Calculated properties

Formula, Symmetry, System, experiment, Method, Result
ordered Mg0.8Hg0.2S, "R3m, #160", -, -, HSE06, "lattice thermal conductivity along the a axis at 300 K from the Boltzmann transport equation with HSE06 10.69 W/mK; κph,b (300 K, HSE06 BTE) 10.69 W/mK; c-axis lattice thermal conductivity at 300 K from the Boltzmann transport equation with HSE06 1.49 W/mK; Λ at κ_cum/κL = 0.5 (HSE06 phonon BTE, 300 K) 24.4 nm; average lattice thermal conductivity without isotope scattering at 300 K from the Boltzmann transport equation using HSE06 7.94 W/mK; Γ_4ph/Γ_total of heat-carrying modes (300 K, BTE, HSE06) 18.1 %"
Ge2 N4 Sn1, "R-3m, #166", -, -, r2SCAN, volume 12.0 Å³/atom
Ge1 Mn1 O6 Sn1, "P-31c, #163", -, -, r²SCAN+U, volume 10.1 Å³/atom
Ga1 Si1 V1, "Cmcm, #63", -, -, r²SCAN+D4, volume 13.4 Å³/atom
ordered ZnSe0.2S0.8, "I-4, #82", temperature: 300, -, Boltzmann equation in r²SCAN, "κl,avg (300 K, phonon BTE, r2SCAN) 23.31 W/mK; r2SCAN phonon thermal conductivity κph in the direction of poorest heat conduction at 300 K 22.2 W/mK; anisotropy factor κ_lat(max)/κ_lat(min) at T = 300 K from the BTE with the r2SCAN meta-GGA 1.07; average phonon linewidth-to-frequency ratio at 300 K from the Boltzmann transport equation with r2SCAN 1.60 %; ratio of coherence conductivity κc to total lattice thermal conductivity κL at 300 K (BTE with the r2SCAN functional) 1.00 %"
Fe2CoP6, P-1, -, -, r2SCAN, largest local moment 0.71 Bohr magnetons; volume magnetization μ0M 0.00 T
Te2 Y1, "C2/m, #12", -, -, r2SCAN, theoretical electronic band gap 0.47 eV
Te1 Tl1, "Fm-3m, #225", -, "Te1 Tl1 (tetragonal, I4/mcm): density 8.42 g/cm³", r²SCAN+rVV10, theoretical density 8.69 g/cm3; energy relative to the most stable decomposition products 55 meV per atom; E_coh per atom 2.65 eV per atom; density of states at the Fermi level 0.50 per eV per atom
La1 O3 Sr2, "Immm, #71", -, -, r²SCAN+rVV10, net spin moment 0.00 μB per atom
Li3 Mn3 Sn2, "P4mm, #99", -, -, r2SCAN, theoretical density 5.15 g/cm3; energy relative to the most stable decomposition products 60 meV per atom; E_coh per atom 2.83 eV per atom; density of states at the Fermi level 0.42 per eV per atom
AgCuZnAlSe4, I-4, -, -, r²SCAN+rVV10, absolute reflectance anisotropy between polarizations at 1064 nm 9 points
BaRh2SnO6, Cmcm, -, -, HSE06, formation energy per atom -1.62 eV per atom